Simulation summary

According to r2SCAN shifted to the HSE06 gap, Li2AgPbF8 (Cmmm, orthorhombic) has a refractive index n (λ → ∞) of 1.63, an electronic dielectric constant of 2.67, a real part of the complex refractive index at 589 nm of 1.70, a double refraction at long wavelengths of 0.265, a birefringence at 589 nm of 0.381 and an Abbe number of 8.3.